Q: What does HSE06@PBE give for a nanosheet of HgPSeS2?
A: The ionization energy is 6.49 eV.